DFT results

crystal & space group & system & theory & remark & result \\
\hline
B$_{4}$N$_{2}$PAs & P3m1, trigonal & [11$\bar{2}$0], [0001] shear strain component = +0.75% & HSE03 & - & elastic strain energy 0.254 meV per atom; shear stress σ$_{s}$ 1.188 GPa \\
B1 lead monoselenide & - & [110], [001] shear strain component = +2.25% & DFT-LDA & - & elastic strain energy 0.553 meV per atom; shear stress σ$_{s}$ 0.332 GPa \\
ZrIn$_{3}$ & I4/mmm, tetragonal & (001) plane strained biaxially by -1.2% & PET-MAD-S 1.6 (machine-learned potential) & - & elastic strain energy 3.435 meV per atom; direction-averaged in-plane stress σ$_{ip}$ (positive for tension) -2.114 GPa \\
HfSnPtSe$_{6}$ & R3, rhombohedral & (0001) plane strained biaxially by -1.2% & r2SCAN+rVV10 & - & elastic strain energy 2.748 meV per atom; direction-averaged in-plane stress σ$_{ip}$ (positive for tension) -1.490 GPa \\
SnSi6C & Pm & -1.5% biaxial strain in the (100) plane & HSE06 hybrid DFT & - & elastic strain energy 6.507 meV per atom; direction-averaged in-plane stress σ$_{ip}$ (positive for tension) -3.887 GPa \\
Hf$_{2}$SnS$_{4}$Se$_{2}$ & P$\bar{3}$m1, trigonal & [0001], [1$\bar{1}$00] shear strain component = +5.4% & vdW-DF-cx & - & elastic strain energy 1.602 meV per atom; shear stress σ$_{s}$ 0.375 GPa \\
tellurium & P3$_{1}$21, trigonal & [0001], [1$\bar{1}$00] shear strain component = +4.5% & vdW-DF3-opt1 & doubtful: it relaxed to a cell whose proportions differ from the given one's by over 8% & elastic strain energy 10.09 meV per atom; shear stress σ$_{s}$ 2.251 GPa \\
YSH & P6$_{3}$/mmc, hexagonal & (11$\bar{2}$0) plane strained biaxially by -2% & PET-OMat-S (machine-learned potential) & - & elastic strain energy 8.099 meV per atom; direction-averaged in-plane stress σ$_{ip}$ (positive for tension) -4.372 GPa \\